Simulation summary

Task: estimate the r2SCAN result for Sr<sub>3</sub>SnS<sub>4</sub> (Cmc2<sub>1</sub>).
Answer: electron band mass 0.46 m₀

Q: What does r2SCAN+rVV10 give for CuSnTaS5 (P21/m)?
A: The electron band mass is 0.57 m₀.

Task: estimate the r2SCAN+rVV10 result for Ag<sub>2</sub>PtBr<sub>6</sub> (P-31m).
Answer: electron band mass 0.90 m₀

Task: estimate the r2SCAN result for HgWO<sub>4</sub> (I4<sub>1</sub>/amd).
Answer: electron band mass 1.65 m₀

Q: What does r2SCAN+rVV10 give for BaCuP (P2<sub>1</sub>3)?
A: The electron band mass is 0.61 m₀.

Q: What does r2SCAN+rVV10 give for PbIn<sub>2</sub>Se<sub>4</sub> (Cccm)?
A: The electron band mass is 0.54 m₀.

Q: What does r2SCAN give for LuAgS<sub>2</sub> (I4<sub>1</sub>/amd)?
A: The electron band mass is 0.30 m₀.

Task: estimate the r2SCAN+rVV10 result for Ge3(BO3)2 (R-3c).
Answer: electron band mass 2.84 m₀